According to PBEsol on r²SCAN geometries, substitutional Mg on the Al site (MgAl) in rhodium aluminide (Pm-3m) (remark: not checked against measurements) has a defect formation energy of dissolved Mg, chemical potentials fixed by bulk Mg and bulk Al of 0.60 eV. According to r²SCAN+rVV10, a TiC(001)/P4mm-PbZr<sub>0.5</sub>Ti<sub>0.5</sub>O<sub>3</sub>(001)/TiC(001) capacitor under short-circuit boundary conditions (16 cation planes thick, ending in (Zr,Ti)O2 below and PbO above, ordered alloy, rock-salt TiC strained to fit the film, abrupt single-domain model, at the top electrode) (remark: this method missed its lab check; the electrode is strained by up to 7.7%; carriers spilled into the film in r2SCAN+rVV10, so barriers and fields reflect a pinned band edge, not the interface; includes any change in the interface's bonding) has an electron barrier with polarization pointing away from the electrode minus that with it pointing toward the electrode of 1.71 eV and an effective screening length λ of 0.106 Å. According to harmonic transition-state theory on optB88-vdW//rev-vdW-DF2, the elementary step RuHCl(CO)<sub>3</sub>* + H* → RuCl(CO)<sub>3</sub>* + H<sub>2</sub>* on Al/Ru-terminated RuAl(110) (remark: the same calculation in rev-vdW-DF2 missed its lab check on barriers; only an estimate, as no saddle converged) has a log10(k<sub>f</sub>/s⁻¹) at 200 °C, per site at unit coverages of 1.6, a log10(k<sub>f</sub>/s⁻¹) at 300 °C, per site at unit coverages of 3.9, a log10(k<sub>f</sub>/s⁻¹) at 400 °C, per site at unit coverages of 5.5 and a base-10 logarithm of the per-site reverse rate constant in s⁻¹ at 300 °C and unit coverages of 2.8. At the r²SCAN-D4//ωB97X-D3(BJ) level, the product complex of the gas-phase protolysis Pt(MeCp)(CH3)3 + HBr → Pt(CH3)3Br + MeCpH (singlet; MeCpH: 1-methylcyclopentadiene) (remark: not checked against measurements) shows a relative enthalpy at 298 K (vs. separated reactants) of -58.3 kJ/mol. At the LAK on r²SCAN geometries level, a Ga atom (bonded to 4 O; 3.88 Å from the defect) at interstitial H (charge -1; as H on metal; nearest metals In at 1.7 Å, Ga at 2.5 Å, Ga at 3.1 Å, Ga at 3.1 Å and In at 3.2 Å) in amorphous In-Ga-Zn oxide (In:Ga:Zn = 1:2:1) (remark: such values missed their lab check; a learned potential made the glass; usually not the lowest form at this charge) shows a quadrupole interaction constant C_Q of the ⁷¹Ga nucleus of 10.1 MHz. At the DFT (r2SCAN) level, Mg on Hf's site next to interstitial Cu in monoclinic HfO2 (P21/c) (charge -1) shows a Bader atomic charge at a single Hf site (distance to defect centre: 4.2 Å) of 2.65 e. At the PBEsol on r²SCAN geometries level, a recoiling Si atom in disilicon dinitride oxide (sinoite-type, a > b > c, 3 N + 1 O coordinated site, 200 atoms, T = 0 K, PKA direction [0.15 0.22 -1], 48° off the closest bond, passing 0.8 Å from the N atom 3.1 Å ahead, one run with a 61.6 eV recoil) (remark: not checked against measurements) shows a stored energy of the relaxed damage of 6.13 eV. At the optB88-vdW//rev-vdW-DF2 level, AlH(CH<sub>3</sub>)<sub>2</sub>Cl adsorbed on Al/Cu-terminated θ-CuAl<sub>2</sub>(101) (remark: the same calculation in rev-vdW-DF2 missed its lab check; a bond is so stretched that an adsorbate may be little more than its pieces) shows a formation energy ΔE<sub>f</sub> with respect to solid aluminum and gaseous CH<sub>4</sub>, HCl and H<sub>2</sub> of -1.41 eV. According to hybrid DFT (HSE06), a NH-decorated O vacancy near the interface of amorphous Al<sub>2</sub>O<sub>3</sub> on a β-Ga<sub>2</sub>O<sub>3</sub>(-201) substrate (1.1 Å into β-Ga<sub>2</sub>O<sub>3</sub> from interface 1) (remark: one site in one model; the passivant doesn't stay bonded at the defect) has a total spin moment in charge state +1 of 1 μ_B and a max. Hirshfeld spin per atom (N, q = +1) of 0.78 μ_B. According to PBEsol on HSE06 geometries, a Si vacancy complexed with substitutional S on the O site (VSi–SO) in alpha-quartz silica (charge -1, spin 1/2, about C1 symmetry, nucleus: O with 2 Si at 1.61 to 1.65 Å, 4.6 Å from the atom with the most spin) (remark: this charge is never the stable one) has an a<sub>iso</sub>(¹⁷O) of -4.49 MHz, an anisotropic part b of the ¹⁷O hyperfine interaction (A∥ = a<sub>iso</sub> + 2b) of -2.45 MHz, a ¹⁷O quadrupole coupling constant of -5.07 MHz and a net spin within the atom's Voronoi cell of 0.015 electrons. At the G0W0@ωB97X-D3(BJ)//ωB97X-D3(BJ) level, gaseous FeH(CO)4 (name: tetracarbonylhydridoiron) (remark: not checked against measurements) shows a binding energy of the occupied level numbered 7 from the HOMO, degenerate sets counted once of 10.9 eV, a binding energy of the occupied level numbered 8 from the HOMO, degenerate sets counted once of 14.8 eV, a binding energy of the occupied level numbered 9 from the HOMO, degenerate sets counted once of 15.1 eV, a binding energy of the occupied level numbered 10 from the HOMO, degenerate sets counted once of 15.2 eV, a binding energy of the occupied level numbered 11 from the HOMO, degenerate sets counted once of 16.1 eV and a binding energy of the occupied level numbered 12 from the HOMO, degenerate sets counted once of 16.4 eV. At the DFT (r2SCAN) level, an O atom (bonded to 3 In and 1 Ga; 2.96 Å from the defect) at an O vacancy holding two H (charge +2; as one H on metal and a hydroxyl; the missing O was bonded to 3 In and 1 Ga; nearest metals In at 2.1 Å, In at 2.2 Å, Ga at 2.4 Å, In at 2.4 Å and Ga at 3.7 Å) in amorphous multicomponent oxide with In, Ga and Zn cations in a mole ratio of 3:2:1 (remark: not checked against measurements; a learned potential made the glass; without the cell's charged background, about 0.2 eV higher per unit of positive charge; with the core hole its sign may differ) shows an O 1s BE shift (initial state only) vs. mean O BE of the defect-free film of 0.51 eV and an initial-state ΔBE(O 1s) vs. the same atom without the defect of -0.17 eV.